Task: estimate the r2SCAN+rVV10 result for orthorhombic WMoGeSi₃ in Amm2, no. 38 (remark: doubtful: it includes the strain energy of another functional's geometry).
Answer: formation energy -0.3 eV/atom

Task: estimate the PET-OMAD-S (machine-learned potential) result for monoclinic Ca₆AuMg in C2/m, no. 12.
Answer: formation energy -0.2 eV/atom

Task: estimate the DFT (LDA) result for HgSbTe2 in P-6m2.
Answer: formation energy 0.1 eV/atom

Task: estimate the DFT (r2SCAN) result for a free-standing 2D crystal of Bi₅SbTe₈Se.
Answer: formation energy -0.2 eV/atom

Task: estimate the PET-OMat-S (machine-learned potential) result for monoclinic Sc₂In₂AlN₅ in C2/m, no. 12.
Answer: formation energy -0.8 eV/atom

Q: What does DFT (r2SCAN) give for orthorhombic thallium indium sulfide (TlInS₂) in I222, no. 23?
A: The formation energy is -0.5 eV/atom.

Q: What does DFT-PBE give for orthorhombic WTiRu₂O₈ in Cmm2, no. 35?
A: The formation energy is -1.8 eV/atom.

Task: estimate the DFT (r2SCAN) result for tetragonal BiSbV₂O₈ in P422, no. 89.
Answer: formation energy -2.0 eV/atom

Q: What does DFT-PBE give for trigonal MoCrS₂Se₂ in P3m1, no. 156 (remark: doubtful: it includes the strain energy of another functional's geometry)?
A: The formation energy is -0.7 eV/atom.

Task: estimate the DFT-PBEsol result for tetragonal Ba₄Zr₂HfPbO₁₂ in I4/mmm, no. 139.
Answer: formation energy -3.0 eV/atom

Task: estimate the PET-MAD-S 1.6 (machine-learned potential) result for monoclinic Zn₂SiGeN₄ in P2₁, no. 4.
Answer: formation energy -0.6 eV/atom

Task: estimate the r2SCAN+D3(BJ)-ATM result for cotunnite-type ZrO2 in Pnma.
Answer: formation energy -3.7 eV/atom
When ZrO2 (phase not stated) is measured, the formation enthalpy is -1098.2 kJ/mol.